DFT results

InGaZnO4 (IGZO) (P2/m, monoclinic), defect pair of a Ga-site vacancy and substitutional Sn on the Ga site, Ga and Zn ordered in rows, charge -1, spin 1/2, about C1 symmetry, nucleus: O with 1 Ga at 1.88 Å and 1 Zn at 1.99 Å, with the most spin
functional: HSE06
remark: this charge is never the stable one
principal component of A(¹⁷O) with the smallest absolute value: 76.2 MHz
¹⁷O principal hyperfine coupling constant (middle by magnitude): 77.4 MHz
¹⁷O A-tensor eigenvalue of largest magnitude: -292 MHz
core correction A1c to the ¹⁷O Fermi-contact hyperfine coupling: 106 MHz

quartz (silica) (P3_221, trigonal), defect pair of an O-site vacancy and substitutional Zr on the Si site, charge +1, spin 1/2, about C1 symmetry, nucleus: O with 2 Si at 1.59 to 1.65 Å, 1.59 Å from the atom with the most spin
functional: HSE06
remark: this charge is never the stable one
principal component of A(¹⁷O) with the smallest absolute value: -49.2 MHz
¹⁷O principal hyperfine coupling constant (middle by magnitude): -49.9 MHz
¹⁷O A-tensor eigenvalue of largest magnitude: -86.3 MHz
core correction A1c to the ¹⁷O Fermi-contact hyperfine coupling: 8.96 MHz

ordered Hf0.5Zr0.5O2 (Pc, monoclinic), defect pair of a H interstitial and substitutional F on the O site, polar orthorhombic phase, Hf and Zr in alternate (001) planes, charge -1, spin 1/2, on the O site with 1 Hf and 2 Zr at a mean 2.11 Å, about C1 symmetry, nucleus: O with 2 Hf at 2.04 to 2.08 Å, 1 Zr at 2.17 Å and 1 H at 2.32 Å, 3.38 Å from the atom with the most spin
functional: HSE06
remark: this charge is never the stable one
principal component of A(¹⁷O) with the smallest absolute value: -7.48 MHz
¹⁷O principal hyperfine coupling constant (middle by magnitude): -7.86 MHz
¹⁷O A-tensor eigenvalue of largest magnitude: -22.3 MHz
core correction A1c to the ¹⁷O Fermi-contact hyperfine coupling: 3.21 MHz

monoclinic hafnium oxide (P2_1/c, monoclinic), substitutional Fe on the Hf site, charge +2, spin 3, about C1 symmetry, nucleus: O with 1 Fe at 1.85 Å and 2 Hf at 2.10 Å, 1.85 Å from the atom with the most spin
functional: HSE06
remark: a lower, rearranged state exists
principal component of A(¹⁷O) with the smallest absolute value: -2.76 MHz
¹⁷O principal hyperfine coupling constant (middle by magnitude): 4.32 MHz
¹⁷O A-tensor eigenvalue of largest magnitude: -8.47 MHz
core correction A1c to the ¹⁷O Fermi-contact hyperfine coupling: -0.35 MHz

alpha-alumina, defect pair of a H interstitial and substitutional C on the O site, charge 0, spin 1/2, about C1 symmetry, nucleus: O with 4 Al at 1.86 to 1.99 Å, 2.72 Å from the atom with the most spin
functional: HSE06
principal component of A(¹⁷O) with the smallest absolute value: -7.25 MHz
¹⁷O principal hyperfine coupling constant (middle by magnitude): -7.29 MHz
¹⁷O A-tensor eigenvalue of largest magnitude: -25.0 MHz
core correction A1c to the ¹⁷O Fermi-contact hyperfine coupling: 4.58 MHz

monoclinic zirconia, substitutional Fe on the Zr site, charge -1, spin 5/2, about C1 symmetry, nucleus: O with 1 Fe at 1.96 Å and 2 Zr at 2.03 to 2.14 Å, 1.96 Å from the atom with the most spin
functional: HSE06
principal component of A(¹⁷O) with the smallest absolute value: -10.7 MHz
¹⁷O principal hyperfine coupling constant (middle by magnitude): -12.0 MHz
¹⁷O A-tensor eigenvalue of largest magnitude: -19.7 MHz
core correction A1c to the ¹⁷O Fermi-contact hyperfine coupling: 3.69 MHz

β-gallium oxide, substitutional As on the O site, charge 0, spin 1/2, on the O site with 3 Ga at a mean 1.91 Å, about Cs symmetry, nucleus: O with 3 Ga at 1.84 to 1.96 Å, 3.2 Å from the atom with the most spin, mean of 2 alike
functional: HSE06
remark: this charge is never the stable one
principal component of A(¹⁷O) with the smallest absolute value: -17.6 MHz
¹⁷O principal hyperfine coupling constant (middle by magnitude): -17.7 MHz
¹⁷O A-tensor eigenvalue of largest magnitude: -29.9 MHz
core correction A1c to the ¹⁷O Fermi-contact hyperfine coupling: 2.92 MHz

rock salt magnesium oxide, substitutional C on the O site, charge 0, spin 1, about D3d symmetry, nucleus: O with 6 Mg at 2.08 to 2.11 Å, 3.03 Å from the atom with the most spin, mean of 6 alike
functional: HSE06
principal component of A(¹⁷O) with the smallest absolute value: 0.23 MHz
¹⁷O principal hyperfine coupling constant (middle by magnitude): 0.36 MHz
¹⁷O A-tensor eigenvalue of largest magnitude: -2.71 MHz
core correction A1c to the ¹⁷O Fermi-contact hyperfine coupling: 0.60 MHz

wurtzite zinc oxide (P6_3mc, hexagonal), defect pair of a native Zn interstitial and substitutional N on the O site, charge +2, spin 1/2, about C1 symmetry, nucleus: O with 4 Zn at 1.92 to 2.02 Å, 3.22 Å from the atom with the most spin
functional: HSE06
principal component of A(¹⁷O) with the smallest absolute value: 0.94 MHz
¹⁷O principal hyperfine coupling constant (middle by magnitude): 0.99 MHz
¹⁷O A-tensor eigenvalue of largest magnitude: -20.5 MHz
core correction A1c to the ¹⁷O Fermi-contact hyperfine coupling: 6.14 MHz

cubic yttrium oxide (Ia-3, cubic), oxygen divacancy, charge -1, spin 1/2, about C2 symmetry, nucleus: O with 4 Y at 2.22 to 2.30 Å, 4.54 Å from the atom with the most spin, mean of 2 alike
functional: HSE06
principal component of A(¹⁷O) with the smallest absolute value: -4.65 MHz
¹⁷O principal hyperfine coupling constant (middle by magnitude): -4.85 MHz
¹⁷O A-tensor eigenvalue of largest magnitude: -9.21 MHz
core correction A1c to the ¹⁷O Fermi-contact hyperfine coupling: 0.83 MHz

hafnon (hafnium silicate), oxygen divacancy, charge +1, spin 1/2, about C2v symmetry, nucleus: O with 1 Si at 1.65 Å and 2 Hf at 2.10 to 2.25 Å, 3.81 Å from the atom with the most spin, mean of 2 alike
functional: HSE06
principal component of A(¹⁷O) with the smallest absolute value: -2.62 MHz
¹⁷O principal hyperfine coupling constant (middle by magnitude): -2.75 MHz
¹⁷O A-tensor eigenvalue of largest magnitude: -7.15 MHz
core correction A1c to the ¹⁷O Fermi-contact hyperfine coupling: 0.54 MHz

sinoite (disilicon dinitride oxide), substitutional Zn on the Si site, charge 0, spin 1, about C1 symmetry, nucleus: O with 2 Si at 1.61 to 1.63 Å, 2.66 Å from the atom with the most spin
functional: HSE06
principal component of A(¹⁷O) with the smallest absolute value: -4.19 MHz
¹⁷O principal hyperfine coupling constant (middle by magnitude): -4.21 MHz
¹⁷O A-tensor eigenvalue of largest magnitude: -10.6 MHz
core correction A1c to the ¹⁷O Fermi-contact hyperfine coupling: 1.53 MHz